First-principles data

transition-state theory on rev-vdW-DF2//r2SCAN+rVV10 (no better than guessing on published processes) run on bare Mo(110) versus α-cristobalite SiO2(101) with 4.9 Si-H per nm², initial uptake of MoCl5 after the inhibitor aniline (100 Pa; a layer with a one-molecule gap in each cell wherever it stays), P_prec = 10 Pa (remark: this method missed its lab check on sticking probabilities; first steps on ideal surfaces, not a film's selectivity; the limits are for a further step that takes 1 s or no time; this approach missed its lab check on selectivity; uptake on Mo(110) may be too high) finished: lower limit of log10 of the uptake rate on Mo(110) over that on H-terminated cristobalite (250 °C) = 10, lower limit of log10 of the uptake rate on Mo(110) over that on H-terminated cristobalite (400 °C) = 8.8, lower limit of log10 of the uptake rate on Mo(110) over that on H-terminated cristobalite (550 °C) = 8, upper limit of log10 of the uptake rate on Mo(110) over that on H-terminated cristobalite (250 °C) = 14.5, upper limit of log10 of the uptake rate on Mo(110) over that on H-terminated cristobalite (400 °C) = 12.3, upper limit of log10 of the uptake rate on Mo(110) over that on H-terminated cristobalite (550 °C) = 10.9